interstitial O in the Cu(111) subsurface, 2.0 O atoms/nm², most stable site 2.15 to 4.3 Å deep; rev-vdW-DF2; largest shift in a host atom's position 0.24 Å; host strain energy E$_{strain}$ 0.79 eV
subsurface N_i beneath Ni/Si-terminated NiSi(111), axes b < a < c, the most weakly bound atom of an adsorbed layer of 10.4 N atoms/nm² (8 per cell), with the others left on the surface, most stable site 2.15 to 4.3 Å deep; rev-vdW-DF2; maximum displacement d$_{max}$ of any host atom in response to all N in the supercell 1.00 Å; substrate distortion energy E$_{dist}$ per cell from all nitrogen atoms combined 5.54 eV
interstitial O in the Rh(111) subsurface, the most weakly bound atom of an adsorbed layer of 10.6 O atoms/nm² (6 per cell), with the others left on the surface, most stable site up to 2.15 Å deep; rev-vdW-DF2; maximum displacement d$_{max}$ of any host atom in response to all O in the supercell 0.72 Å; substrate distortion energy E$_{dist}$ per cell from all oxygen atoms combined 2.59 eV